Simulation summary

Crystal & Symmetry & System & Method & Formation energy E_f [eV] \\
\hline
tetragonal ordered CdS0.8Se0.2 & I-4 & neutral vacancy on the S sublattice (VS), relative to the pure elements, supercell of 30 atoms & r2SCAN meta-GGA & 3.06 \\